Task: estimate the r²SCAN result for antimony-121 Mössbauer spectra of RbV₂SbO₈ [C2/m].
Answer: antimony isomer shift referenced to InSb 8.92 mm/s, electric quadrupole interaction parameter eQV_zz for antimony 0.87 mm/s, main component Vzz of the EFG tensor at Sb -1.99 ×10²¹ V/m² and electric field gradient asymmetry η at the antimony nucleus 0.73

Q: What does r2SCAN+rVV10 give for the 121Sb Mössbauer spectrum of KSrSbS4 [P21/m]?
A: The antimony isomer shift referenced to InSb is 3.02 mm/s, the electric quadrupole interaction parameter eQV_zz for antimony is 1.23 mm/s, the main component Vzz of the EFG tensor at Sb is -2.81 ×10²¹ V/m² and the electric field gradient asymmetry η at the antimony nucleus is 0.45.

Task: estimate the r2SCAN+rVV10 result for antimony-121 Mössbauer spectra of LiSn₂SbTe₄ [P2/m].
Answer: antimony isomer shift referenced to InSb -5.76 mm/s, electric quadrupole interaction parameter eQV_zz for antimony 1.05 mm/s, main component Vzz of the EFG tensor at Sb -2.40 ×10²¹ V/m² and electric field gradient asymmetry η at the antimony nucleus 0.40

Task: estimate the r²SCAN result for antimony-121 Mössbauer spectra of Pd₆Sb₂P [P-62m].
Answer: antimony isomer shift referenced to InSb 0.45 mm/s, electric quadrupole interaction parameter eQV_zz for antimony -4.12 mm/s, main component Vzz of the EFG tensor at Sb 9.40 ×10²¹ V/m² and electric field gradient asymmetry η at the antimony nucleus 0.00

Q: What does r2SCAN+rVV10 give for the 121Sb Mössbauer spectrum of SrIrSb [C2/m]?
A: The antimony isomer shift referenced to InSb is 1.09 mm/s, the electric quadrupole interaction parameter eQV_zz for antimony is -9.55 mm/s, the main component Vzz of the EFG tensor at Sb is 21.8 ×10²¹ V/m² and the electric field gradient asymmetry η at the antimony nucleus is 0.26.

Q: What does r2SCAN+rVV10 give for antimony-121 Mössbauer spectra of SnSbTe₂ [P4/mmm]?
A: The antimony isomer shift referenced to InSb is -4.58 mm/s and the electric quadrupole interaction parameter eQV_zz for antimony is -0.54 mm/s.

Task: estimate the r2SCAN+rVV10 result for antimony-121 Mössbauer spectra of CuSbTe₂ [Pna2₁].
Answer: antimony isomer shift referenced to InSb -5.08 mm/s, electric quadrupole interaction parameter eQV_zz for antimony -4.87 mm/s, main component Vzz of the EFG tensor at Sb 11.1 ×10²¹ V/m² and electric field gradient asymmetry η at the antimony nucleus 0.75

Task: estimate the r2SCAN+rVV10 result for antimony-121 Mössbauer spectra of ZnSb₂F₁₂ [P-1].
Answer: antimony isomer shift referenced to InSb 9.77 mm/s, electric quadrupole interaction parameter eQV_zz for antimony -2.29 mm/s, main component Vzz of the EFG tensor at Sb 5.23 ×10²¹ V/m² and electric field gradient asymmetry η at the antimony nucleus 0.21

Task: estimate the r²SCAN result for the 121Sb Mössbauer spectrum of Sr2Mn3Sb2O2 [I4/mmm].
Answer: antimony isomer shift referenced to InSb 1.50 mm/s, electric quadrupole interaction parameter eQV_zz for antimony -0.59 mm/s, main component Vzz of the EFG tensor at Sb 1.34 ×10²¹ V/m² and electric field gradient asymmetry η at the antimony nucleus 0.54

Task: estimate the r²SCAN result for the 121Sb Mössbauer spectrum of Ti2Pd3Sb [C2/m].
Answer: antimony isomer shift referenced to InSb 1.94 mm/s, electric quadrupole interaction parameter eQV_zz for antimony -9.80 mm/s, main component Vzz of the EFG tensor at Sb 22.3 ×10²¹ V/m² and electric field gradient asymmetry η at the antimony nucleus 0.20

Q: What does r²SCAN give for antimony-121 Mössbauer spectra of Au₃In₃Sb [R-3]?
A: The antimony isomer shift referenced to InSb is -3.26 mm/s, the electric quadrupole interaction parameter eQV_zz for antimony is 5.89 mm/s, the main component Vzz of the EFG tensor at Sb is -13.4 ×10²¹ V/m² and the electric field gradient asymmetry η at the antimony nucleus is 0.00.

Task: estimate the r²SCAN result for antimony-121 Mössbauer spectra of Cs₃LaSb₂O₆ [P-3m1].
Answer: antimony isomer shift referenced to InSb 0.50 mm/s, electric quadrupole interaction parameter eQV_zz for antimony 12.79 mm/s, main component Vzz of the EFG tensor at Sb -29.2 ×10²¹ V/m² and electric field gradient asymmetry η at the antimony nucleus 0.00